r2SCAN run on TiIrGe (Pnma), oxygen in an interstitial position finished: binding energy of a single interstitial O atom = 1.79 eV, lattice volume expansion due to a single oxygen interstitial = 8.8 Å3, O-induced change in net cell magnetic moment (one atom added) = 0.00 Bohr magnetons